Simulation summary

According to DD-PBE0 on HSE06 geometries, the Al vacancy paired with Sc at the Al position in AlN (charge -2, spin 1/2, about C1 symmetry, nucleus: N with 4 Al at 1.88 to 1.90 Å, 2.89 Å from the atom with the most spin) has an isotropic part of the nitrogen-14 hyperfine tensor of 3.97 MHz, a nitrogen-14 anisotropic hyperfine parameter (A∥ − a)/2 of 1.91 MHz, an e²Qq/h (¹⁴N) of 0.05 MHz and a Voronoi spin population of the atom of 0.032 electrons. At the LAK on r2SCAN geometries level, a Ga atom (bonded to 4 O at 1.82 to 1.91 Å) (the highest in coupling of 3 such) in amorphous In-Ga-O with In:Ga = 1:1 (quenched sample no. 6, free of defects) (remark: such values missed their lab check; a learned potential made the glass) shows a ⁷¹Ga QCC (C_Q) of 16.7 MHz. At the level of a mean-field microkinetic model on rev-vdW-DF2 (worse than guessing on published processes), thermal ALD of Ir on Ir(111) using CpIr(COD) and H2 (doses: 10 Pa for 2 s then 100 Pa for 10 s, with 5 s purges, cod: 1,5-cyclooctadiene) (remark: this model missed its lab check; the model has no sink for the precursor's carbon, so any that stays limits growth; no growth of Ir; that may be false, as this functional puts deposition too far uphill) shows a net growth per cycle (GPC) of Ir at 200 °C of 0.00 atoms/nm². According to PBEsol on HSE06 geometries, Mo on Al's site in α-Al2O3 (space group R-3c) (charge +2, spin 1/2, about C1 symmetry, nucleus: Al with 6 O at 1.83 to 2.00 Å, 3.58 Å from the atom with the most spin) has a ²⁷Al quadrupolar coupling constant of 3.04 MHz and a Voronoi spin population of the atom of 0.007 electrons. At the r2SCAN ΔSCF level, Zn at the Ga position in GaP (charge -1, atom: P with 3 Ga at 2.34 Å and 1 Zn at 2.35 Å, 2.3 Å from the defect) (remark: such values missed their lab check, which had only other elements; one k-point can split like atoms by about 0.3 eV) shows a P 2p binding energy shift with respect to the pristine bulk of -0.61 eV, an initial-state component of the phosphorus 2p XPS chemical shift, referenced to the defect-free host of -0.65 eV and a final-state contribution to the P 2p core-level shift relative to the perfect crystal of 0.04 eV. At the r2SCAN with HSE06 band edges level, Na at the Zr position in ferroelectric orthorhombic ZrO2 (remark: the host's gap may be too narrow; the carriers probably lie mostly on the host's atoms) shows a (+1/-1) level relative to the valence band maximum of 1.09 eV and a (+1/-1) level's depth below the conduction band minimum of 4.41 eV. At the r2SCAN+rVV10 level, a 4-atom Ti cluster on α-cristobalite SiO2(101) with 2.4 OSiMe3 and 2.4 OH per nm² (lowest flat-lying form) (remark: may include a change of the surface itself; a lower flat form between the capping groups may have been missed; the flat form may be barely stable, or a saddle) shows a shortest Ti-Ti internuclear distance in the cluster of 2.30 Å, a shortest distance to a surface H atom of 2.04 Å, an overall charge state of the cluster from Bader charge analysis of 0.34 e, a net Hirshfeld spin moment of the cluster of 2.0 μ_B and a cluster/support interaction energy with the isolated cluster kept at its adsorbed geometry (positive for attraction) of 0.84 eV. At the HSE06 on r2SCAN geometries level, a Zn atom (neighbours O at 1.92, 1.95 and 1.99 Å; H at 1.63 Å; nearest metal Zn at 2.80 Å; 1.63 Å from the defect) at an O vacancy holding one H (charge -1; as H on metal; the missing O was bonded to 4 Zn; nearest metals Zn at 1.8 Å, Zn at 1.8 Å, Zn at 2.0 Å, Zn at 2.1 Å and Zn at 2.9 Å) in amorphous In-Zn-O with In:Zn = 1:2 (remark: such values missed their lab check; a learned potential made the glass; it may ionize in a larger cell; metals trap two of the electrons, and in HSE06 such forms are almost never as stable as charge +1; the sign means little, as η is near 1) shows a ⁶⁷Zn quadrupolar coupling constant C_Q of -10.5 MHz and a ηQ of 1. At the r2SCAN on r2SCAN+rVV10 geometries level, the reaction Ge-Se + NH3 → Ge-NH2 + H-Se of one molecule with one Ge-Se bond in GeSe in non-crystalline form (lowest identified by screening such bonds) (remark: barely checked against measurements; a learned potential made the glass; probably about 0.2 eV too low, to judge by coupled cluster on molecules) shows an E(TS) − E(free molecule) − E(empty glass) of 1.30 eV. According to rev-vdW-DF2 with spin-orbit coupling, 6-layer MoS2 with AbA BcB AbA BcB CaC BcB stacking (bottom-up stacking notation, uppercase anions) (remark: not checked against measurements) has a V_2 − V_1 (mean electrostatic potential at each layer's atoms, layers numbered from the bottom) of -51.4 mV, a V_3 − V_2 (mean electrostatic potential at each layer's atoms, layers numbered from the bottom) of 60.5 mV, a V_4 − V_3 (mean electrostatic potential at each layer's atoms, layers numbered from the bottom) of -62.2 mV, a V_5 − V_4 (mean electrostatic potential at each layer's atoms, layers numbered from the bottom) of -61.6 mV and a V_6 − V_5 (mean electrostatic potential at each layer's atoms, layers numbered from the bottom) of 51.3 mV. According to LAK on r2SCAN geometries, a Zn atom (bonded to 3 O at 1.87 to 1.99 Å) in amorphous In-Ga-Zn oxide (In:Ga:Zn = 1:1:2) (defect-free, quenched sample 7) (remark: such values missed their lab check; a learned potential made the glass) has a ⁶⁷Zn quadrupolar coupling constant C_Q of 50.4 MHz. At the HSE06 on r2SCAN geometries level, an O atom (bonded to 4 Ga; 2.59 Å from the defect) at an O vacancy holding two H (charge +2; as one H on metal and a hydroxyl; the missing O was bonded to 3 Ga; nearest metals Ga at 1.7 Å, Ga at 2.1 Å, Ga at 2.9 Å, Ga at 3.3 Å and Ga at 3.4 Å) in am-Ga2O3 (remark: such values missed their lab check; a learned potential made the glass) shows a ¹⁷O quadrupole coupling C_Q (eQV_zz/h) of 2.83 MHz. At the DD-RSH-CAM level, Be on Ge's site in cristobalite-like GeSe2 (space group I-42d) shows a shortest Be–Se bond length, q = 0 of 2.11 Å, a Be off-site displacement, q = 0 of 0.67 Å, a shortest Be–Se bond length, q = -2 of 2.21 Å and a Be off-site displacement, q = -2 of 0.00 Å. According to HSE, Pd at the Ga position in ordered Ga0.5Al0.5Sb (space group P-4m2) (ordered alloy, chemical potentials referenced to the elemental phases) (remark: a lower state may be missing; a hybrid suits this metal reservoir poorly; not checked against measurements) has a defect formation enthalpy with the Fermi energy at midgap of 1.29 eV, a defect charge state q (EF at midgap) of -1 e, a ΔEf(q = 0) with the Fermi energy at the VBM of 1.40 eV and a ΔEf(q = -1) with the Fermi energy at the VBM of 1.83 eV. At the r2SCAN on HSE06 geometries level, the Ge vacancy paired with Hf at the Ge position in alpha-quartz GeO2 (charge -1, spin 1/2, about C1 symmetry, nucleus: O with 1 O at 1.31 Å and 1 Hf at 2.57 Å, part of the defect and with the most spin) (remark: in a test radical the isotropic part was over 25% off the all-electron value) shows an isotropic ¹⁷O hyperfine constant A_iso of -86.5 MHz and a ¹⁷O anisotropic HFCC A_aniso (A∥ = A_iso + 2A_aniso) of -112 MHz. At the rev-vdW-DF2 level, an ordered monolayer of the thiol C11H22S (R-SH → RS* + ½ H2, R = undec-10-enyl) on unmodified cobalt (0001) (molecular coverage 3.81 nm⁻², 1 per periodic cell) (remark: not checked against measurements) shows a grafting energy per molecule from the vapour onto the ungrafted surface (favourable when negative) of -2.55 eV, a reaction energy per unit area relative to the uncoated surface and gas-phase molecules (negative = favorable) of -9.7 eV/nm² and a surface work function prior to functionalisation of 5.22 eV. At the r²SCAN level, the Si vacancy paired with B at the Ge position in zinc-blende Si0.5Ge0.5 (an ordered alloy, charge 0, C3v symmetry, local vibrational mode: the 2nd highest of 3, in a phonon gap) (remark: its lab check passed, but had no case like this; a nearby empty level may soften the modes too much; may depend on the cell's size and k-points) shows a mode frequency (harmonic) of 283 cm-1 and a harmonic wavenumber ν̃ after ¹¹B → ¹⁰B isotope substitution of the defect boron atom of 288 cm-1. According to GGA-PBEsol, C transport along the symmetric Σ13 (431)[-111] tilt grain boundary in bcc Mo (remark: the same calculation in r2SCAN missed its lab check) has an energy change on segregation from the lowest-energy site in bulk Mo (negative if energetically favourable) of -1.77 eV. According to LAK on r2SCAN geometries, a Zn atom (bonded to 4 O; 2.98 Å from the defect) at an O vacancy (charge +2; the missing O was bonded to 2 Ga and 1 Zn; nearest metals Ga at 2.1 Å, Zn at 2.6 Å, Zn at 3.0 Å, Ga at 3.3 Å and Zn at 3.4 Å) in amorphous Ga-Zn oxide (Ga:Zn = 1:5) (remark: such values missed their lab check; a learned potential made the glass; the sign means little, as η is near 1) has a ⁶⁷Zn quadrupolar coupling constant C_Q of 8.2 MHz. At the harmonic transition-state theory on rev-vdW-DF2 level, the reaction Cu(dmap)2* → Cu(dmap)* + dmap* on Al/Cu-terminated θ-CuAl2(101) (dmap: 1-dimethylamino-2-propoxide) (remark: this method missed its lab check on barriers; it probably has a faster way to split) shows a 300 °C reverse rate constant per site at unit coverages, log10(k/s⁻¹) of -1.1 and a log10 of the reaction probability per gas-surface collision at 300 °C of 0.0. At the PBE0-D3(BJ)/SMD//B3LYP-D4 level, the reaction of HCl with Zr(OH)F2–OZr(OH)3 (model compound for ZrO2) that cleaves the Zr–O linkage in aqueous solution (1 M pre-complexed etchant, +3 explicit H2O, new metal-ligand bond forms first) (remark: this method missed its lab check; the change with temperature is unreliable; the metal has fewer neighbors than in many solids, so may react far more easily than its film; the metal may hold too few waters; ωB97M-V's barriers on metals are below measured ones; forms with a further bridge, which can be much lower, were left out) shows a per-bond log10 TST rate (rate in s⁻¹) for 1 M preassociated etchant at T = 80 °C of 6.0. According to LAK ΔSCF on r2SCAN geometries, a Ga atom (with a share of the trapped electrons; neighbours O at 1.85, 1.91 and 1.98 Å; nearest metal Ga at 2.44 Å; 4.99 Å from the defect) at interstitial H (charge -1; as a hydroxyl; nearest metals Ga at 2.6 Å, Ga at 2.6 Å, Ga at 2.7 Å, Ga at 2.8 Å and Ga at 3.0 Å) in amorphous In-Ga-O with In:Ga = 1:5 (remark: not checked against measurements; a learned potential made the glass; metals trap two of the electrons, and in HSE06 such forms are almost never as stable as charge +1; includes a lasting rearrangement of the glass; without the cell's charged background, about 0.2 eV higher per unit of positive charge) has a Ga 2p XPS binding energy shift vs. the mean over Ga atoms in the defect-free film of -0.06 eV. According to r2SCAN+rVV10//rev-vdW-DF2, the reaction Rh(C2H4)2Cp(g) + 5 HCOOH(g) → Rh(s) + 2 C2H4(g) + 10 CO(g) + 15/2 H2(g) (remark: this method missed its lab check, putting depositions too far uphill) has a reaction energy (electronic) of 13.15 eV, a reaction free energy at 200 °C with each gas at 1 bar of 2.00 eV, a reaction free energy at 300 °C with each gas at 1 bar of 0.10 eV and a reaction free energy at 400 °C with each gas at 1 bar of -1.80 eV. According to r²SCAN, an O atom (bonded to 3 Ga; 2.49 Å from the defect) at an O vacancy holding one H (charge +1; as H on metal; the missing O was bonded to 2 In and 1 Ga; nearest metals Ga at 1.9 Å, In at 2.1 Å, In at 2.4 Å, Ga at 3.0 Å and In at 3.1 Å) in amorphous In-Ga-O with In:Ga = 2:1 (remark: not checked against measurements; a learned potential made the glass; without the cell's charged background, about 0.2 eV higher per unit of positive charge; with the core hole its sign may differ) has an O 1s binding energy shift without final-state effects, relative to the O average in the defect-free film of 0.55 eV and an initial-state ΔBE(O 1s) vs. the same atom without the defect of 0.10 eV. At the DD-PBE0 on HSE06 geometries level, a Mn interstitial in Ge (at the measured lattice, charge +1, spin 2, about C3v symmetry, nucleus: Mn with 10 Ge at 2.46 to 2.89 Å, part of the defect and with the most spin) (remark: transition-metal guests' couplings missed their lab check; the orbital term is left out, and may be large) shows an isotropic ⁵⁵Mn HFC a_iso of -87.3 MHz and an axial hyperfine constant b(⁵⁵Mn) (A∥ = A_iso + 2b) of -16.0 MHz. According to LDA on rescaled PBEsol geometries, the step edge parallel to [001] between (110) terraces of MoSi2 (C11b, no reconstruction, single-height step) (remark: the same calculation in r2SCAN+rVV10 missed its lab check; not converged with the slab's thickness or the k-mesh) has a step line energy normalised by that of a step running along [1-10] of 4.54. At the r²SCAN level, the N-for-O substitution in amorphous Ga-Zn oxide with 2 Ga to every 1 Zn (mean of the values at the individual sites) (remark: a learned potential made the glass; not checked against measurements, and a related check on crystals missed; the RPA puts such levels lower in energy) shows a (+1/-1) level's depth below the conduction band minimum of 1.19 eV. At the LDA on PBEsol geometries level, randomly distributed substitutional Zr on Si sites in NiSi (space group Pnma) (concentration 12% on the silicon sublattice, 6.2 per 100 sites overall) (remark: many defects may have changed form on relaxing; a cell changed shape, which a film might not allow) shows a density of states at the Fermi level of 0.34 states/(eV atom). According to optB88-vdW//rev-vdW-DF2, the elementary step CH3CH2OH* ⟶ CH3CH2O* + H* on a Ru(0001) surface precovered with 4-isopropyltoluene at 0.6 nm⁻² (1.59 nm² cell, cymene: p-cymene) (remark: not checked against measurements) has a reaction energy with each species adsorbed separately of -0.65 eV. According to HSE06 (partly with r2SCAN force constants) + T-matrix, Ta at the Al position in zinc-blende AlP (q = +2) (remark: not checked against measurements; the defect's scattering is probably a little low; a charged defect's resonance can depend on the cell's size; from a small supercell, whose images affect the defect strongly) has a ν_res, lowest resonant scattering frequency of phonons, sharp or broad, from phase shifts of 2.3 THz. At the RPBE on rescaled r2SCAN geometries level, one He atom captured by the Ti monovacancy in TiAl3 (space group I4/mmm) (nearest neighbors of He: 12 Al) (remark: not checked against measurements) shows a vacancy trapping energy of interstitial helium neglecting zero-point energy (positive when trapping is favorable) of 2.48 eV and a trapping energy of interstitial helium at the vacancy (positive if trapping is favourable, including r2SCAN zero-point energy) of 2.51 eV. At the harmonic transition-state theory on RPBE//rev-vdW-DF2 level, the reaction SiH3Cl* → SiH3* + Cl* on Si-terminated PtSi(011) (axes b < a < c) precovered with 6.3 Cl per nm² (surface cell area 1.58 nm²) (remark: the surface itself rearranges) shows a common logarithm of the reaction probability per surface collision from the gas phase at 300 °C, layer blocking not included of -31.2.